- HfZr3N4 [P4/mmm], +2.4% biaxial strain in the (001) plane: r2SCAN+rVV10 density of states at the Fermi level 0.315 states/eV per atom
- Si2CGe [R3m, #160], under uniaxial strain of +3% in the [0001] direction, other dimensions fixed: DFT-PBE density of states at the Fermi level 0.231 states/eV per atom, avg. Fermi velocity vF 7.380 10⁵ m/s, strain-induced change in total energy 10.14 meV per atom, applied uniaxial stress (σ > 0 for tension) 6.872 GPa
- TaSnTe4 [P2/m, #10]: PBE+D3(BJ) density of states at the Fermi level 0.439 states/eV per atom
- V4In2BO [P-3m1, #164]: DFT (r2SCAN) density of states at the Fermi level 0.676 states/eV per atom
- MgCoNi2C [P4/mmm, #123]: DFT-PBEsol density of states at the Fermi level 0.674 states/eV per atom, isotropic shear modulus μ (Hill approximation) 91.69 GPa, aggregate Young's modulus Y (VRH) 238.9 GPa, elastic tensor component C11 358.8 GPa, elastic tensor component C12 120.0 GPa, elastic tensor component C13 107.7 GPa
- TiGe [P4/nmm, #129], at the lattice parameters of TiCu: DFT-PBEsol density of states at the Fermi level 1.022 states/eV per atom, avg. Fermi velocity vF 3.564 10⁵ m/s
- L12 Ni3Fe [Pm-3m], -3% biaxial strain in the (001) plane: DFT (LDA) density of states at the Fermi level 0.783 states/eV per atom, avg. Fermi velocity vF 3.026 10⁵ m/s, spin polarization near the Fermi level -60.21 %, largest atomic spin magnetic moment 2.781 μB; vs observed: unstrained Ni3Fe (Cu3Au type (L1_2), Pm-3m): ordered moment 2.97 μB (for Fe, 298 K, neutron diffraction and magnetization)
- CuZnH3 [Pm-3m, #221]: DFT (r2SCAN) density of states at the Fermi level 0.171 states/eV per atom
- theta-tantalum nitride, ε_biax = +2.4% in the (0001) plane: DFT (r2SCAN) density of states at the Fermi level 0.030 states/eV per atom, strain-induced change in total energy 30.77 meV per atom, average in-plane stress (tensile positive) 18.25 GPa
- WNbS2Se2 [P3m1, #156]: GFN1-xTB (tight binding) density of states at the Fermi level 0.930 states/eV per atom, elastic tensor component C11 139.1 GPa, elastic tensor component C12 35.22 GPa, elastic tensor component C13 16.23 GPa, elastic tensor component C33 92.23 GPa, elastic tensor component C44 -4.05 GPa
- Hg2TeS [R-3m, #166]: vdW-DF-cx density of states at the Fermi level 0.543 states/eV per atom
- cobalt monoboride [Cmcm, #63]: rev-vdW-DF2 density of states at the Fermi level 0.346 states/eV per atom, avg. Fermi velocity vF 3.186 10⁵ m/s